First-principles data

| Formula | Symmetry | Case | Theory | Remark | Electron work function [eV] |
|---|---|---|---|---|---|
| orthorhombic Zr4CrN5 | Immm, no. 71 | (010) face, 4.5 Å thick film | HSE06 | doubtful: this k-mesh is coarse for a metal | 2.57 |